First-principles data

When Sc2GeSiO7 (space group No. 8) is calculated with revTPSS, the electron band mass is 2.25 m₀. We ran GGA-PBEsol on ordered ZnIn0.5Ga1.5O4 (space group No. 166) and found that its electron band mass is 0.22 m₀. When ordered GeS0.25Se0.75 (space group No. 6) (at 3 GPa) is calculated with rev-vdW-DF2, the electron band mass is 0.18 m₀. When TiO2 (space group No. 137) (at 16 GPa) is calculated with GGA-PBE, the electron band mass is 0.66 m₀. In experiments on TiO2 (anatase, I41/amd) at ambient pressure, the electron mass is 1 m_e (single crystal). We ran GGA-PBEsol on CaSb2TiS6 (space group R3) and found that its electron band mass is 1.46 m₀. We ran GGA-PBEsol on ScAgSe2 (space group P212121) (on the lattice of LuAgSe2) and found that its electron band mass is 1.04 m₀. When Mg2Bi2O7 (space group C2/m) is calculated with LAK, the electron band mass is 0.23 m₀. When PbHgSSe (space group No. 156) is calculated with GGA-PBE (remark: doubtful: the gap is so narrow that the bands may be inverted), the electron band mass is 0.09 m₀.